DFT results

BaAg2MgV2O8 (P-3), Ba on Ag's site, in equilibrium with the phases into which the crystal would decompose
functional: r2SCAN with HSE06 band edges
remark: further charges may be stable
defect formation energy of the +1 charge state for EF at the valence band edge: 0.21 eV
defect formation energy of the 0 charge state for EF at the valence band edge: 3.74 eV

Ni4TiGeO8 (F-43m), (311) surface, ending in half a plane of Ni over 4 O and Ge, from the bulk band edges
functional: DFT-HSE06
valence band maximum below the vacuum level: 7.30 eV

AlSb0.109As0.891 (F-43m), random alloy
functional: DFT-HSE06
calculated band gap: 2.00 eV

Mg2GeO4 (Imma), vacancy on the O sublattice (V_O), Wyckoff site 8i, x = 0.22, y = 0.25, z = 0.0
functional: r2SCAN with HSE06 band edges
ZPL energy for hole capture by the +1 charge state: 3.08 eV
Franck–Condon relaxation energy on hole trapping by the +1 charge state: 1.39 eV
mean phonon energy of the q → q + 1 hole-capture transition with q = +1: 58 meV
Huang–Rhys factor (lower bound) for hole capture in the +1 charge state: 24.1
classical barrier for nonradiative hole capture in charge state +1: 0.51 eV
luminescence peak if a centre of charge +1 captures a hole radiatively: 1.68 eV

GdGa0.875Al0.125O3 (Pnma), random alloy
functional: DFT-r2SCAN
enthalpy of formation: -3.02 eV per atom

CuPdF5 (C2/c)
functional: r2SCAN+rVV10
magnetization M: 0.29 μB/atom

Hf2MnZn(100) (P4/mmm), outermost layer MnZn, subsurface 2 Hf
functional: DFT-r2SCAN
work function Φ: 3.93 eV

Sn2P2Se6(010) (P2_1/c), outermost layer Se, subsurface half a layer of Se and Sn, from the bulk band edges
functional: r2SCAN+rVV10
valence band maximum below the vacuum level: 5.59 eV

HgCd2Te2Se (Cmc21), Hg on Cd's site, in the growth that favours it most
functional: r2SCAN+rVV10 with HSE06 band edges
defect formation energy of the 0 charge state for EF at the valence band edge: 0.08 eV

SnO2 (P4_2/mnm), Hf hopping between interstitial positions, rutile, 4+ charge state
functional: DFT-r2SCAN
migration barrier Em in the [0 0 1] direction: 1.22 eV
upper-bound estimate of the three-dimensional migration energy barrier: 1.76 eV

zinc-blende ZnS, defect pair of Cl on the S site and a vacancy on the Zn sublattice (Cl_S–V_Zn)
functional: DFT-HSE06
association energy (positive if bound) for Cl_S^1+ + V_Zn^2- → (Cl_S-V_Zn)^1-: 1.49 eV

Pr5Si2O8(SeO3)3F (P-1), Mg on the Pr site (Mg_Pr), 2i, frac. coords. 0.31 0.92 0.14, growth conditions minimizing the defect's E_form
functional: r2SCAN with HSE06 band edges
defect formation energy of the +3 charge state for EF at the valence band edge: -0.33 eV
defect formation energy of the 0 charge state for EF at the valence band edge: 2.24 eV
defect formation energy of the -1 charge state for EF at the valence band edge: 3.63 eV